Calculated properties

Q: What does PBEsol, with HSE06's band energies give for 3R-copper indium oxide (carriers: holes)?
A: The acoustic phonons' share of the holes' resistance, to the nearest 5% is 10 % and the holes' density-of-states mass on HSE06's bands is 9.72 mₑ.

Task: estimate the PBEsol, with HSE06's band energies result for AgAl2AsTe2 (space group I-4m2) (carriers: holes).
Answer: acoustic phonons' share of the holes' resistance, to the nearest 5% 5 % and holes' density-of-states mass on HSE06's bands 0.41 mₑ

Task: estimate the PBEsol, with HSE06's band energies result for wurtzite boron nitride (carriers: holes).
Answer: acoustic phonons' share of the holes' resistance, to the nearest 5% 60 % and holes' density-of-states mass on HSE06's bands 1.20 mₑ

Q: What does PBEsol, with HSE06's band energies give for the thallium thulium sulfide TlTmS₂ (space group R3̄m)?
A: The acoustic phonons' share of the holes' resistance, to the nearest 5% is 0.00 %, the momentum relaxation time of holes is 16 fs, the hole mobility along c, where the crystal is tetragonal, trigonal or hexagonal is 130 cm²/(V s), the hole mobility from full matrix elements, along the best axis is 130 cm²/(V s), the size of the Seebeck coefficient with 10¹⁸ holes per cm³, by that model is 340 μV/K and the holes' density-of-states mass on HSE06's bands is 0.39 mₑ.

Task: estimate the PBEsol, with HSE06's band energies result for SnGeO₃ (space group R3̄) (carriers: holes).
Answer: acoustic phonons' share of the holes' resistance, to the nearest 5% 10 % and holes' density-of-states mass on HSE06's bands 0.62 mₑ

Q: What does PBEsol, with HSE06's band energies give for InAl2Sb3 (space group Cmc21)?
A: The acoustic phonons' share of the holes' resistance, to the nearest 5% is 10 %, the momentum relaxation time of holes is 160 fs, the hole mobility from full matrix elements, along the best axis is 1100 cm²/(V s), the size of the Seebeck coefficient with 10¹⁸ holes per cm³, by that model is 300 μV/K, the holes' density-of-states mass on HSE06's bands is 0.30 mₑ and the weighted hole mobility, the mobility times the density-of-states mass to the power 3/2 is 140 cm²/(V s).

Task: estimate the PBEsol, with HSE06's band energies result for WMo₂Se₂S₄ (space group P3m1) (carriers: holes).
Answer: acoustic phonons' share of the holes' resistance, to the nearest 5% 10 % and holes' density-of-states mass on HSE06's bands 0.93 mₑ

Task: estimate the PBEsol, with HSE06's band energies result for Bi2TeSe2 (space group P-3m1) (carriers: holes).
Answer: acoustic phonons' share of the holes' resistance, to the nearest 5% 5 % and holes' density-of-states mass on HSE06's bands 2.28 mₑ

Task: estimate the PBEsol, with HSE06's band energies result for ordered Cd₀.₅Zn₀.₅Te (space group I4̄2d).
Answer: acoustic phonons' share of the holes' resistance, to the nearest 5% 10 %, momentum relaxation time of holes 42 fs, hole mobility along c, where the crystal is tetragonal, trigonal or hexagonal 150 cm²/(V s), hole mobility from full matrix elements, along the best axis 150 cm²/(V s), size of the Seebeck coefficient with 10¹⁸ holes per cm³, by that model 430 μV/K and holes' density-of-states mass on HSE06's bands 0.61 mₑ

Q: What does PBEsol, with HSE06's band energies give for silicon phosphide (space group P6₃/mmc) (carriers: holes)?
A: The acoustic phonons' share of the holes' resistance, to the nearest 5% is 10 % and the holes' density-of-states mass on HSE06's bands is 1.53 mₑ.